Calculated properties

DD-PBE0 run on peroxide-type STH defect (q = +2) in a-InGaZnO (In/Ga/Zn = 2/1/3), in a few-Å radius around a VBM O site, initial first shell: 3 Zn at 2.00, 2.00, 2.05 Å and 1 In at 2.14 Å (remark: a learned potential made the glass; not checked against measurements, and a related check on crystals missed; one site in one model) finished: (2+/0) charge transition level below the CBM = 1.77 eV, (2+/0) charge transition level above the VBM = 1.26 eV
r²SCAN run on 3C-SiC, Ni atom occupying a Si lattice site (NiSi), net spin moment: 2 μB for charge 0, 3 μB for charge -1 (remark: such energies were too low in their lab check) finished: vertical optical emission energy, conduction band to defect, charge 0 before capture = 0.61 eV, E_abs for electron photoemission to the conduction band from q = -1 (vertical) = 1.11 eV, photon energy of vertical emission on hole capture at charge -1, if radiative = 0.62 eV, E_opt (vertical), hole photoionization to the valence band from charge 0 = 1.11 eV
r2SCAN-D4//ωB97X-D3(BJ) run on the gas-phase dissociation Ir(CO)(NH3) → Ir(NH3) + CO (remark: not checked against measurements) finished: bond dissociation energy at 0 K = 3.91 eV
HISS run on polar orthorhombic HfO2 (No. 29), Hf vacancy (VHf), spin state with total moment 1 μB for defect charge -3 and 0 μB for defect charge -4, metastable form of the defect at charge -4 (remark: one charge is never the lowest (negative U); this method missed its lab check) finished: (3-/4-) charge transition level above the VBM = 2.53 eV, (3-/4-) charge transition level below the CBM = 4.44 eV
RPBE//r2SCAN+rVV10 run on α-cristobalite SiO2(101) surface with a single-silanol density of 4.9 nm⁻², reaction O-SiMe2(NMe2)* + H → O-SiMe(NMe2)(CH2)* + H2 (hydrogen abstraction by a radical; following O-H* + SiMe2(NMe2)2 → O-SiMe2(NMe2)* + HNMe2; the grafted Si is bonded to one O of the surface), slab model with a 1.63 nm² lateral cell (remark: not checked against measurements) finished: activation barrier relative to the adsorbed state = 0.22 eV, energy of the transition state above the separated reactants = 0.30 eV, activation energy of the reverse reaction starting from the adsorbed products = 0.38 eV, energetic span of the reaction path, desorption included (largest rise from any state to a later one) = 0.30 eV
r2SCAN-D4//ωB97X-D3(BJ) run on gas-phase electron-impact dissociative ionization W(CO)2 + e⁻ → CO⁺ + W(CO) + 2e⁻ (remark: not checked against measurements; a ground state's spin is unsure) finished: Eth (thermochemical, 0 K) = 16.30 eV
dielectric-dependent range-separated hybrid r2SCAN run on substitutional OH on the Se site in freestanding single-layer 1T-ZrSe2 (remark: such values missed their lab check) finished: (1+/1-) charge transition level above the VBM = 1.19 eV, (1+/1-) charge transition level below the CBM = 0.63 eV, (+1/-1) transition level referenced to vacuum = -5.30 eV
CCSD(T)//PBE0-D3(BJ) run on gas-phase reaction Hf(NHiPr)(NMe2)3 → Hf(NMe2)3 + NHiPr (remark: not checked against measurements) finished: BDE_298 = 425.0 kJ mol⁻¹